Calculated properties

When an F atom (bonded to Mo) of intact adsorbed MoF6 on (0001)-oriented α-Al₂O₃ with its surface hydroxylated to 15.3 bridging OH per nm² (coverage 0.73 × 10¹⁴ cm⁻²) is calculated with r2SCAN ΔSCF on r2SCAN+rVV10 geometries (remark: its lab check passed, but had no case like this; a bond of the surface opens; less sure, as electrons probably drifted into a level that the hole pulls down; a charge-transfer final state, so the main line may lie higher), the F 1s binding energy (referenced to the vacuum level of the adsorbate-free surface, calibrated to one measured line) is 689.37 eV.